Li6S2Se (I4/mmm) (-0.75% biaxial strain in the (001) plane) was studied in r²SCAN, where its strain normal to the (001) plane equals 0.346 %.
LuZrTi2P2 (No. 107) (-0.75% biaxial strain parallel to (001)) was studied in r²SCAN, where its strain normal to the (001) plane equals 0.422 %.
NaTbO2 (No. 141) (+1% biaxial strain parallel to (001)) was studied in PBEsol, where its strain normal to the (001) plane equals -1.160 %.
MgZn3O4 (No. 115) (+2% biaxial strain parallel to (001)) was studied in r²SCAN, where its strain normal to the (001) plane equals -3.156 %.